formula, symmetry, system, functional, remark, result
BaCuO2, P4/nmm, -, PBEsol+SOC, -, net spin moment 0.06 Bohr magnetons per atom
perovskite KNiF3, -, "biaxial ε∥ = -1.5%, (001) plane", r²SCAN, doubtful, reciprocal of the direction-averaged inverse hole effective mass 7.362 m_e
TaMoS2Se2, R3m, -, HSE06+D3(BJ), -, calculated band gap 0.00 eV
MnRh, Pm-3m, -, HSE, -, net spin moment 2.38 Bohr magnetons per atom
ordered Mg0.8Hg0.2Te, "R-3m, rhombohedral", -, revTPSS, -, volume 26.7 Å^3/atom
Ti7Fe4Co2, C2/m, at 12 GPa, r²SCAN, doubtful: it relaxed to a cell whose proportions differ from the given one's by over 8%, net spin moment 0.44 Bohr magnetons per atom
Ag3AuIn8, "Ibam, orthorhombic", -, GGA-PBEsol, -, DOS near EF (about ±0.4 eV) 0.358 states/eV per atom; energy relative to the ordered P422 structure -0.907 meV/atom
CoPt2Cu5, I4/mmm, -, MACE-MPA-0 (machine-learned potential), -, volume 12.9 Å^3/atom
Cu4Sn, "R-3m, rhombohedral", -, r²SCAN, -, formation energy per atom 0.34 eV atom⁻¹
BeMg4Te5, I-4, -, GGA-PBEsol, -, lowest zone-center optical phonon frequency (negative if imaginary) 58.88 cm^-1; average ε∞ 6.035; long-wavelength index of refraction (isotropic average) 2.457; refractive index difference ne − no 0.005
MoCoSi, "F-43m, cubic", -, LDA, -, formation energy per atom -0.27 eV atom⁻¹
Sr2RuAlO6, "Fm-3m, cubic", -, r²SCAN, not the ground state, onset of the high-absorption region (α ≥ 10/μm) 2.037 eV; reflectance R at λ = 589 nm 30.33 %; refractive index at a wavelength of 589 nm 3.325; imaginary part of the refractive index at 589 nm 0.621; refractive index at a wavelength of 193 nm 2.044; imaginary part of the refractive index at 193 nm 0.675
La2YBiO4Te2, Amm2, -1% uniaxial strain along [010], HSE, -, calculated minimum direct energy gap 2.033 eV
Ba4CuAuSi6, "Fmm2, orthorhombic", -, SevenNet-0 (machine-learned potential), -, volume 26.0 Å^3/atom
In4Sn4Bi3Sb, "P-43m, cubic", -, BEEF-vdW, -, volume 35.6 Å^3/atom
PdNiSn2, "P21/m, monoclinic", under 6 GPa pressure, r²SCAN, -, DOS near EF (about ±0.2 eV) 0.280 states/eV per atom
GaAlBAs3, "Cm, monoclinic", -, GGA-PBEsol, -, volume 19.4 Å^3/atom
Zr3Se2Te4, P-3m1, -, optB88-vdW, -, C33 36.42 GPa; C44 11.25 GPa; VRH Poisson's ratio 0.232
Ca2CrO4, "I4/mmm, tetragonal", FM state, r²SCAN, doubtful: it includes the strain energy of another functional's geometry, formation energy per atom -2.83 eV atom⁻¹
MgBeSi2As4, "I-4, tetragonal", "biaxial ε∥ = -3%, (001) plane", r²SCAN, -, me* 0.33 m_e
K2SnSeTe, P21/m, -, MS2, -, calculated minimum direct energy gap 1.227 eV
CuW8, I4/mmm, -, SG4, -, DOS near EF (about ±0.2 eV) 0.764 states/eV per atom
Mg4La2PtAg, Amm2, -, N12, -, volume 24.0 Å^3/atom
Ga5AsSb4, I-4, on the lattice of In5AsSb4, SevenNet-0+D3(BJ) (machine-learned potential), -, VRH shear modulus G 14.10 GPa; Hill Young's modulus EH 31.12 GPa; C11 30.74 GPa; C12 3.49 GPa; C13 4.71 GPa; C33 30.42 GPa